DFT results

DFT-r2SCAN predicts that a substitutional C atom complexed with a substitutional S atom in Si (defect charge of 0) (remark: such values missed their lab check; one k-point can split like atoms by about 0.3 eV; the frozen core may make Si's shifts 10 to 20% too large) has an initial-state Si 2p core-level shift (CLS) in binding energy vs. pristine bulk, mean over 3 atoms 2.6 Å from the defect centre of 0.13 eV, an initial-state Si 2p core-level shift (CLS) in binding energy vs. pristine bulk, mean over 3 atoms 3.2 Å from the defect centre of 0.88 eV, an initial-state Si 2p core-level shift (CLS) in binding energy vs. pristine bulk, mean over 2 atoms 3.8 Å from the defect centre of 0.00 eV, an initial-state Si 2p core-level shift (CLS) in binding energy vs. pristine bulk, mean over 3 atoms 4.7 Å from the defect centre of -0.28 eV, an initial-state Si 2p core-level shift (CLS) in binding energy vs. pristine bulk, mean over 3 atoms 5.1 Å from the defect centre of 0.07 eV and an initial-state Si 2p core-level shift (CLS) in binding energy vs. pristine bulk, mean over 2 atoms 5.4 Å from the defect centre of -0.17 eV.